With DFT-PBEsol, we obtain for Pt_6 cluster on the clean MgO(100) surface (unreacted with the surface) (remark: the same calculation in r2SCAN+rVV10 missed its lab check; the program warned about an electronic state; the flat form isn't level) an energy of the heaped or upright form less the flat-lying form of -2.09 eV.
Calculations on an O atom (bonded to 4 In; 3.86 Å from the defect) at an O vacancy (charge 0; the missing O was bonded to 2 In and 2 Zn; nearest metals In at 1.7 Å, Zn at 2.2 Å, In at 2.4 Å, Zn at 2.6 Å and Zn at 3.3 Å) in amorphous In-Zn oxide (In:Zn = 2:1) with DFT-r2SCAN (remark: not checked against measurements; a learned potential made the glass; with the core hole its sign may differ) yield an initial-state O 1s binding-energy shift (relative to its element's mean in the defect-free film) of 0.27 eV and an initial-state O 1s binding-energy shift (relative to the same atom without the defect) of 0.17 eV.